{"compound": "Cs2Zn3N2Te", "space_group": "P6/mmm", "method": "LDA", "formation energy [eV/atom]": -0.25}
{"compound": "MgZnO2", "space_group": "P3m1", "system": "+3% uniaxial strain along [0001], other dimensions held", "experimental value": "Mg0.5Zn0.5O (alloy): band gap 4.5 eV (film, metastable solid solution)", "method": "vdW-DF-C09", "calculated band gap [eV]": 1.74}
{"compound": "Hf2SSe2Te", "space_group": "P3m1", "system": "at 1.5 GPa", "method": "PBE+D3(BJ)", "change in volume [%]": -3.784}
{"compound": "CuGaF2Cl2", "space_group": "P4mm", "method": "SCAN", "density of states within about 0.2 eV of the Fermi level [states/eV per atom]": 0.217}
{"compound": "WO3 (tungsten(VI) oxide)", "space_group": "P-421m", "system": "+1.5% uniaxial strain along [110]", "experimental value": "unstrained WO3 (P21/c): smallest direct gap 3.5 eV (direct optical gap, photoelectrochemical)", "method": "r2SCAN", "calculated smallest direct gap [eV]": 1.809}
{"compound": "K2OsCl4Br2", "space_group": "Imm2", "system": "at 2 GPa", "method": "PBEsol", "longest distance from Os to its first shell of neighbours [Å]": 2.448, "change in volume [%]": -8.609}
{"compound": "AuCu3-type ScIn3", "experimental value": "a = 4.477 Å (Cu3Au type)", "method": "PBEsol", "density [g/cm³]": 7.323, "mean distance to the nearest neighbour [Å]": 3.149, "lattice constant a [Å]": 4.453, "mean distance from the Sc site to its 12 nearest neighbours [Å]": 3.149}
{"compound": "CoNiIn", "space_group": "P3m1", "system": "+1% biaxial strain in the (0001) plane", "method": "LDA", "density of states within about 0.2 eV of the Fermi level [states/eV per atom]": 1.155, "spin polarisation near the Fermi level [%]": -47.89, "largest spin moment on one atom [μB]": 0.997}
{"compound": "Cs4LiFeBr8", "space_group": "P4/mmm", "method": "PET-OMat-S (machine-learned potential)", "lowest optical phonon at the zone centre (negative if imaginary) [cm⁻¹]": 19.97}
{"compound": "MnCr2S4 (manganese thiochromite)", "space_group": "C2/m", "system": "+2.4% uniaxial strain along [010], other dimensions held", "experimental value": "unstrained MnCr2S4 (spinel, Fd-3m): saturation moment per atom 0.171 μB (1.5 K, extrapolated to zero field, magnetization)", "method": "revTPSS", "net magnetic moment [μB/atom]": 0.14}
{"compound": "BaSrHf2O6", "space_group": "P4/mmm", "system": "-0.8% uniaxial strain along [100]", "method": "PBEsol", "energy relative to the unstrained cell [meV/atom]": 1.027, "uniaxial stress, positive in tension [GPa]": -2.750}
{"compound": "HfZrMoN3", "space_group": "P3m1", "method": "PBE+D3(BJ)-ATM+SOC", "volume [Å³/atom]": 11.3}